Computed values

Crystal; Case; Functional; Remark; log₁₀ of the uptake selectivity ratio, oxidized W over SiO2, at 150 °C; log₁₀ of the uptake selectivity ratio, oxidized W over SiO2, at 250 °C; log₁₀ of the uptake selectivity ratio, oxidized W over SiO2, at 350 °C
non-crystalline WO3 bearing 4.1 surface OH per nm² to mimic the native oxide of W metal in comparison with non-crystalline SiO2 bearing 4.1 surface OH per nm²; initial uptake of bis(2,4-dimethylpentadienyl)ruthenium with no inhibitor, gas-phase precursor at a pressure of 10 Pa; transition-state theory on rev-vdW-DF2//r2SCAN+rVV10 (no better than guessing on published processes); "this method missed its lab check on sticking probabilities; first steps on ideal surfaces, not a film's selectivity; one patch of a glass that a learned potential made; the slab has a lower form; this approach missed its lab check on selectivity; uptake on SiO2 is rough"; 9.5; 8.4; 7.8